{"compound": "Cd7ZnS6Se2", "space_group": "P3m1", "method": "GGA-PBEsol", "electron effective mass m* [m_e]": 0.10}
{"compound": "rhombohedral Pt₂Ge₃Se₅", "space_group": "R3̄m", "method": "r²SCAN", "cell volume per atom [A^3/atom]": 19.9}
{"compound": "tetragonal Pt₅FeZn₄", "space_group": "P4/mmm", "method": "PET-OMat-S (machine-learned potential)", "G_VRH [GPa]": 65.90, "Hill Young's modulus EH [GPa]": 175.8, "c11 [GPa]": 285.1, "c12 [GPa]": 102.3, "c13 [GPa]": 148.6, "c33 [GPa]": 221.0}
{"compound": "trigonal Cu₂C₂N₂TeSe", "space_group": "P3m1", "method": "SevenNet-l3i5 (machine-learned potential)", "ΔHf [eV/atom]": 0.26}